Computed values

formula; space group; case; theory; remark; result
beta-Si3N4; P63/m; Ag on Si's site, net spin 1 μB at charge -2 and 0 μB at charge -3; DFT-r2SCAN; such values missed their lab check; "Franck–Condon shift dFC in charge state -2, from the geometry of charge state -3 0.66 eV; Huang–Rhys factor for lattice relaxation after the charge-state change -3 → -2, evaluated in charge state -2 19; effective mode energy in charge state -2, one-dimensional -2/-3 configuration coordinate 26 meV; Franck–Condon shift dFC in charge state -3, from the geometry of charge state -2 0.60 eV; Huang–Rhys factor for lattice relaxation after the charge-state change -2 → -3, evaluated in charge state -3 19; effective mode energy in charge state -3, one-dimensional -2/-3 configuration coordinate 23 meV"
monoclinic HfO2; -; point defect Se(O), O site in a shell of 4 Hf, mean radius 2.20 Å, charge states +6 and +5 with net moments of 0 μB and 1 μB respectively, the +6 state being metastable; DFT-HSE06; "it has rearranged away from the named sites; one charge is never the lowest (negative U); an unsure charge correction; such values missed their lab check"; "Franck–Condon shift dFC in charge state +6, from the geometry of charge state +5 1.81 eV; Franck–Condon shift dFC in charge state +5, from the geometry of charge state +6 3.18 eV"
hexagonal GaN; -; point defect Ge(N), spin-polarized, total moment 0 μB at charge state +5 and 1 μB at charge state +4, not the lowest-energy structure but a metastable one at charge state +4; DFT-r2SCAN; "it has rearranged away from the named sites; the same atoms are lower as another defect; one charge is never the lowest (negative U); an unsure charge correction; from an extrapolated curve; such values missed their lab check"; "Franck–Condon shift dFC in charge state +4, from the geometry of charge state +5 1.47 eV; Huang–Rhys factor for lattice relaxation after the charge-state change +5 → +4, evaluated in charge state +4 54"
alpha-quartz O2Si; -; (v(O) + As(Si)) complex, spin-polarized, total moment 1 μB at charge state +2 and 0 μB at charge state +1, not the lowest-energy structure but a metastable one at charge state +1; HISS; "it has rearranged away from the named sites; an unsure charge correction; such values missed their lab check"; "Franck–Condon shift dFC in charge state +2, from the geometry of charge state +1 1.29 eV; Huang–Rhys factor for lattice relaxation after the charge-state change +1 → +2, evaluated in charge state +2 33; effective mode energy in charge state +2, one-dimensional +2/+1 configuration coordinate 32 meV; Franck–Condon shift dFC in charge state +1, from the geometry of charge state +2 1.49 eV; Huang–Rhys factor for lattice relaxation after the charge-state change +2 → +1, evaluated in charge state +1 36; effective mode energy in charge state +1, one-dimensional +2/+1 configuration coordinate 35 meV"
beta-Ga2O3; C2/m; Pt on Ga's site, on the Ga site with 6 O neighbours at a mean 2.00 Å, net spin 0 μB at charge +1 and 1 μB at charge 0; DFT-r2SCAN; such values missed their lab check; "Franck–Condon shift dFC in charge state +1, from the geometry of charge state 0 1.45 eV; Huang–Rhys factor for lattice relaxation after the charge-state change 0 → +1, evaluated in charge state +1 26; effective mode energy in charge state +1, one-dimensional +1/0 configuration coordinate 51 meV; effective mode energy in charge state 0, one-dimensional +1/0 configuration coordinate 39 meV"
GaInO4Zn; P2/m; point defect S(O), ordered cation arrangement, at the O site with 2 Ga and 2 Zn nearest neighbours, mean distance 1.99 Å, net magnetization 1 μB in charge state +3 and 0 μB in charge state +2, metastable structure in charge state +3; DD-r²SCAN; "one charge is never the lowest (negative U); an unsure charge correction; such values missed their lab check"; "Franck–Condon shift dFC in charge state +3, from the geometry of charge state +2 0.93 eV; Huang–Rhys factor for lattice relaxation after the charge-state change +2 → +3, evaluated in charge state +3 38; effective mode energy in charge state +3, one-dimensional +3/+2 configuration coordinate 19 meV; Franck–Condon shift dFC in charge state +2, from the geometry of charge state +3 1.13 eV; Huang–Rhys factor for lattice relaxation after the charge-state change +3 → +2, evaluated in charge state +2 49; effective mode energy in charge state +2, one-dimensional +3/+2 configuration coordinate 19 meV"
monoclinic O2Zr; -; point defect Rh(Zr), spin-polarized, total moment 1 μB at charge state -4 and 0 μB at charge state -5, not the lowest-energy structure but a metastable one at charge state -4; HISS; "one charge is never the lowest (negative U); it has rearranged away from the named sites; a lower electronic state was found; such values missed their lab check"; "Franck–Condon shift dFC in charge state -4, from the geometry of charge state -5 1.12 eV; Franck–Condon shift dFC in charge state -5, from the geometry of charge state -4 1.93 eV"
4H-CSi; -; (v(Si) + O(C)) complex, hk configuration, C(h) and Si(k) sites, total magnetic moment 1 μ_B for q = -1 and 0 μ_B for q = -2; DFT-r2SCAN; such values missed their lab check; "Franck–Condon shift dFC in charge state -1, from the geometry of charge state -2 0.29 eV; Huang–Rhys factor for lattice relaxation after the charge-state change -2 → -1, evaluated in charge state -1 4.0; effective mode energy in charge state -1, one-dimensional -1/-2 configuration coordinate 62 meV; Franck–Condon shift dFC in charge state -2, from the geometry of charge state -1 0.35 eV; Huang–Rhys factor for lattice relaxation after the charge-state change -1 → -2, evaluated in charge state -2 4.5; effective mode energy in charge state -2, one-dimensional -1/-2 configuration coordinate 69 meV"
Si-I; -; (v(Si) + As(Si)) complex, spin magnetic moments of 0 and 1 μB in charge states +1 and 0, respectively; HISS; such values missed their lab check; "Franck–Condon shift dFC in charge state +1, from the geometry of charge state 0 0.18 eV; Huang–Rhys factor for lattice relaxation after the charge-state change 0 → +1, evaluated in charge state +1 8.3; effective mode energy in charge state +1, one-dimensional +1/0 configuration coordinate 21 meV; Franck–Condon shift dFC in charge state 0, from the geometry of charge state +1 0.18 eV; Huang–Rhys factor for lattice relaxation after the charge-state change +1 → 0, evaluated in charge state 0 8.1; effective mode energy in charge state 0, one-dimensional +1/0 configuration coordinate 22 meV"
HfO4Si; I41/amd; point defect v(Si), spin magnetic moments of 3 and 2 μB in charge states +1 and 0, respectively; DFT-HSE06; "the same atoms are lower as another defect; the spin is unsure; such values missed their lab check"; "Franck–Condon shift dFC in charge state +1, from the geometry of charge state 0 1.42 eV; Huang–Rhys factor for lattice relaxation after the charge-state change 0 → +1, evaluated in charge state +1 44; effective mode energy in charge state +1, one-dimensional +1/0 configuration coordinate 28 meV; Franck–Condon shift dFC in charge state 0, from the geometry of charge state +1 1.38 eV; Huang–Rhys factor for lattice relaxation after the charge-state change +1 → 0, evaluated in charge state 0 37; effective mode energy in charge state 0, one-dimensional +1/0 configuration coordinate 32 meV"
α-Al2O3; R-3c; point defect Br(O), spin magnetic moments of 2 and 1 μB in charge states +3 and +2, respectively; DFT-r2SCAN; "one charge is never the lowest (negative U); the spin is unsure; one charge would lose its carrier to a band; from an extrapolated curve; such values missed their lab check"; "Franck–Condon shift dFC in charge state +3, from the geometry of charge state +2 0.87 eV; Huang–Rhys factor for lattice relaxation after the charge-state change +2 → +3, evaluated in charge state +3 16"
HfO4Zr; Pc; point defect Pt(Hf), spin magnetic moments of 1 and 0 μB in charge states +1 and 0, respectively; DFT-HSE06; such values missed their lab check; "Franck–Condon shift dFC in charge state +1, from the geometry of charge state 0 0.93 eV; Huang–Rhys factor for lattice relaxation after the charge-state change 0 → +1, evaluated in charge state +1 24; effective mode energy in charge state +1, one-dimensional +1/0 configuration coordinate 31 meV; Franck–Condon shift dFC in charge state 0, from the geometry of charge state +1 1.02 eV; Huang–Rhys factor for lattice relaxation after the charge-state change +1 → 0, evaluated in charge state 0 26; effective mode energy in charge state 0, one-dimensional +1/0 configuration coordinate 33 meV"
cubic AsGa; -; point defect v(Ga), spin magnetic moments of 3 and 2 μB in charge states 0 and -1, respectively; DFT-r2SCAN; "the spin is unsure; from an extrapolated curve; such values missed their lab check"; "Franck–Condon shift dFC in charge state 0, from the geometry of charge state -1 0.18 eV; Huang–Rhys factor for lattice relaxation after the charge-state change -1 → 0, evaluated in charge state 0 16"